First-principles data

In2AuPd (space group P4/mmm)
functional: MS2
average DOS within approximately ±0.2 eV of the Fermi level: 0.282 states/eV per atom
average v_F: 9.996 10⁵ m/s